Calculated properties

## parallel bilayer of GaSe-type AlSe on HfSe2 midway between AbC AbbA and AbC BccB stacking, sites lettered from the bottom, anions in capitals, strained to a common lattice
HSE06-D3(BJ) on r2SCAN+rVV10 geometries results
remark: not checked against measurements
Δφ (electrostatic potential in vacuum, above minus below): 40.4 mV

## bilayer van der Waals heterostructure of CdCl2 on GaSe in the antiparallel AbbA CbA configuration, sites lettered from the bottom, anions in capitals, strained to a common lattice
HSE06-D3(BJ) on r2SCAN+rVV10 geometries results
remark: not checked against measurements
Δφ (electrostatic potential in vacuum, above minus below): 72.8 mV

## antiparallel bilayer of H-WTe2 on PtS2 in AbC AcA stacking, sites lettered from the bottom, anions in capitals, strained to a common lattice
optB86b-vdW results
remark: not checked against measurements
Δφ (electrostatic potential in vacuum, above minus below): 502.1 mV
rigid-layer shear mode frequency: 20.5 1/cm
rigid-layer LBM frequency: 26.9 1/cm

## bilayer heterostructure of H-MoSTe atop MoSe2 (stacking sequence AbA CaC, Te-Mo-S with Te at the interface), sites lettered from the bottom, anions in capitals, strained to a common lattice
optB86b-vdW results
remark: not checked against measurements
Δφ (electrostatic potential in vacuum, above minus below): -1272.7 mV
rigid-layer shear mode frequency: 18.0 1/cm
rigid-layer LBM frequency: 28.8 1/cm

## a bilayer of GaSe-type GaInS2 (S-Ga-In-S from the bottom) on PtSe2 midway between AbC AbbA and AbC BccB stacking, sites lettered from the bottom, anions in capitals, strained to a common lattice
rev-vdW-DF2 results
remark: not checked against measurements
Δφ (electrostatic potential in vacuum, above minus below): -266.4 mV

## bilayer of GaSe-type Ga2SeTe (Te-Ga-Ga-Se from the bottom) on ZrSe2 midway between AbC AccA and AbC BaaB stacking, sites lettered from the bottom, anions in capitals, strained to a common lattice
HSE06-D3(BJ) on r2SCAN+rVV10 geometries results
remark: not checked against measurements
Δφ (electrostatic potential in vacuum, above minus below): -262.6 mV

## bilayer of GaSe-type GaInSe2 (Se-Ga-In-Se from the bottom) in AbbA BaaB stacking, sites lettered from the bottom, anions in capitals
HSE06-D3(BJ) on r2SCAN+rVV10 geometries results
remark: not checked against measurements
Δφ (electrostatic potential in vacuum, above minus below): -496.9 mV

## parallel bilayer of GaSe-type AlSe on GaSe midway between AbbA BccB and AbbA CaaC stacking, sites lettered from the bottom, anions in capitals, strained to a common lattice
HSE06-D3(BJ) on r2SCAN+rVV10 geometries results
remark: not checked against measurements
Δφ (electrostatic potential in vacuum, above minus below): 20.3 mV

## PtSSe (Se-Pt-S from the bottom) on PtS2 bilayer in AbC CbA stacking, sites lettered from the bottom, anions in capitals, strained to a common lattice
optB86b-vdW results
remark: not checked against measurements
Δφ (electrostatic potential in vacuum, above minus below): -621.8 mV

## AbbA CaB-stacked parallel MgBr2-on-GaSe heterobilayer, sites lettered from the bottom, anions in capitals, strained to a common lattice
HSE06-D3(BJ) on r2SCAN+rVV10 geometries results
remark: not checked against measurements
Δφ (electrostatic potential in vacuum, above minus below): 94.9 mV

## bilayer of α-In2Se3-type Al2Se3 (fourfold side down) in AbBcA AbBcA stacking, sites lettered from the bottom, anions in capitals
HSE06-D3(BJ) on r2SCAN+rVV10 geometries results
remark: not checked against measurements
Δφ (electrostatic potential in vacuum, above minus below): -3900.2 mV

## parallel bilayer of GaSe-type AlTe in AbbA BccB stacking, sites lettered from the bottom, anions in capitals
r2SCAN+rVV10 results
remark: not checked against measurements
Δφ (electrostatic potential in vacuum, above minus below): -19.1 mV
V_top − V_bottom (mean electrostatic potential at each layer's atoms): -21.4 mV
sheet density of electrons donated by the lower layer to the upper layer: 0.69 ×10¹² cm⁻²

## ZrSSe (S-Zr-Se from the bottom) on PtSe2 bilayer in AbC BcA stacking, sites lettered from the bottom, anions in capitals, strained to a common lattice
optB86b-vdW results
remark: not checked against measurements
Δφ (electrostatic potential in vacuum, above minus below): -115.1 mV
rigid-layer shear mode frequency: 12.8 1/cm
rigid-layer LBM frequency: 29.6 1/cm

## a bilayer of GaSe-type Ga2SeTe (Te-Ga-Ga-Se from the bottom) on SnSe2 in AbC CaaC stacking, sites lettered from the bottom, anions in capitals, strained to a common lattice
optB86b-vdW results
remark: not checked against measurements; rough, as the gap is nearly or fully closed
Δφ (electrostatic potential in vacuum, above minus below): 133.4 mV

## HfSSe(S-Hf-Se)/SnS2, halfway between AbC AcB and AbC BaC, HfSSe on top and its atoms listed from the bottom, sites lettered from the bottom, anions in capitals, strained to a common lattice
optB86b-vdW results
remark: not checked against measurements
Δφ (electrostatic potential in vacuum, above minus below): 11.7 mV

## bilayer of GaSe-type Ga2SSe (S-Ga-Ga-Se from the bottom) on PtSe2 in AbC BccB stacking, sites lettered from the bottom, anions in capitals, strained to a common lattice
rev-vdW-DF2 results
remark: not checked against measurements
Δφ (electrostatic potential in vacuum, above minus below): 314.4 mV
rigid-layer shear mode frequency: 13.0 1/cm
rigid-layer LBM frequency: 26.5 1/cm